Simulation summary

Compound & Symmetry & Theory & Remark & Energy of mixing from Sn2Ge5Si and Sn2Ge5C in the Pm structure [meV/atom] \\
\hline
C1 Ge10 Si1 Sn4 & Pm & DFT-LDA & doubtful: it includes the strain energy of another functional's geometry & -62.60 \\